DFT results

DFT-PBEsol predicts that ordered ZnS0.25Se0.25Te0.5 [P3m1] has a compression modulus of 59 GPa.
DFT-PBE gives a Th2S3-type Ti2O3(0 0 1) slab (4.1 Å thick film) an average distance from each atom to its closest neighbor of 1.901 angstrom, a film thickness measured between the outermost atomic centers of 3.123 angstrom and a shortest interatomic distance of 1.800 angstrom.
DFT-PBEsol predicts that Mg(Zn) (site 1 of 3) in ordered Cd0.4Zn0.6O [R3m] (1 in every 9 substituted) has a calculated energy of the lowest unoccupied state relative to the highest occupied state of 0.000 eV.
revPBE+D3(BJ) gives an In3PAsSb(1 0 0) slab [Imm2] (10.9 Å thick film) an electron affinity χ of 3.85 eV.
DFT-PBEsol gives B(C) (site 1 of 2) in Ta6C2N [P312] (1 in every 6 substituted) a near-Fermi-level density of states (DOS, window half-width ≈ 0.4 eV) of 0.350 states/eV per atom.
DFT-PBE predicts that a neutral H interstitial in K2PdC2 [P-3m1] (30-atom cell, from the pure elements) has an energy of formation of 0.80 eV.
DFT (LDA) gives VMoN2 [P-3m1] a near-Fermi-level density of states (DOS, window half-width ≈ 0.2 eV) of 0.453 states/eV per atom and a mean Fermi velocity ⟨vF⟩ of 5.104 10⁵ m/s.
DFT-PBE predicts that MoSi2-type HfPd2 has a lattice parameter along the a axis of 3.430 angstrom, a unit cell dimension c of 8.760 angstrom, a crystallographic density Dx of 12.61 g cm⁻³, an average distance from each atom to its closest neighbor of 2.806 angstrom and a shortest interatomic distance of 2.806 angstrom. As measured, it has a = 3.399, c = 8.658 Å (MoSi2 type).
HSE06@PBE gives a (110) thin film of BaTe (approx. thickness 10 Å, Sr instead of the outermost Ba) a calculated Eg of 2.39 eV.
MACE-MPA-0 (machine-learned potential) predicts that TiGe3O8 [Immm] has a volume per atom of 10.0 Å3/atom.
DFT-PBEsol gives a neutral Ge vacancy in Ti5Ge3 [P63/mcm] (32-atom cell, Ge-rich) an energy of formation of 4.16 eV.
MACE-MPA-0 (machine-learned potential) predicts that InCu3O2 [R-3m] has a min. optical phonon freq. at Γ (imag. as negative) of 37.66 cm^-1.
WC gives an ordered Ta0.5Nb0.5N(1 0 0) slab [Imm2] (7.4 Å thick film) a near-Fermi-level density of states (DOS, window half-width ≈ 0.2 eV) of 0.517 states/eV per atom.
DFT-PBEsol gives an In3As2Sb(11-20) slab [P3m1] (6.6 Å thick film) an average distance from each atom to its closest neighbor of 2.665 angstrom, a film thickness measured between the outermost atomic centers of 5.238 angstrom and a shortest interatomic distance of 2.617 angstrom.
DFT (r2SCAN) gives Sn(Ti) in ordered Hf0.4Zr0.2Ti0.4N [C2/m] (1 in every 6 substituted) a lattice parameter along the a axis of 9.989 angstrom, a unit-cell edge length b of 4.482 angstrom, a unit cell dimension c of 7.055 angstrom, a mean dopant-site bond length (CN = 6) of 2.216 angstrom and a ΔV/V (per-atom volumes) of 2.132 %.
DFT-PBE gives Li(i)^0 in TiPtSi [F-43m] (supercell size: 24 atoms) a greatest distance moved by any host atom of 0.068 angstrom.
DFT-PBEsol predicts that MgZn2O3 [Cmc21] has a lattice parameter along the a axis of 9.739 angstrom, a unit-cell edge length b of 5.623 angstrom, a unit cell dimension c of 5.196 angstrom, a crystallographic density Dx of 4.740 g cm⁻³, an average distance from each atom to its closest neighbor of 1.970 angstrom and a shortest interatomic distance of 1.967 angstrom.
PET-OMat-S (machine-learned potential) predicts that ordered Sn0.25Ge0.75Te [Cm] has a volume per atom of 29.7 Å3/atom.
DFT-PBE predicts that Vac(In)^0 in ordered In0.25Ga0.25Al0.5P [P-42m] (supercell size: 32 atoms) has an average displacement of first-nearest-neighbor atoms away from the defect site of -0.152 angstrom and a greatest distance moved by any host atom of 0.152 angstrom.
SCAN predicts that alpha-CsReO4 [I41/amd] has a calculated Eg of 4.59 eV.
DFT-PBEsol predicts that ordered Sc0.5Al0.5HfZrN [P3m1] has a calculated Eg of 0.00 eV.
DFT (r2SCAN) gives the (11-20) surface of InAl3N4 [P3m1] (6.4 Å film) an electron affinity χ of 3.73 eV.
AM05 gives O(S) in LiScS2 [R-3m] (1 in every 26 substituted) (remark: doubtful: it includes the strain energy of another functional's geometry) a substitution energy of -1.97 eV.
DFT (LDA) predicts that ordered Sn0.25Ge0.25Si0.5O2 [C2] has a calculated max. energy gap near EF of 3.015 eV and a calculated energy of the lowest unoccupied state relative to the highest occupied state of 3.015 eV.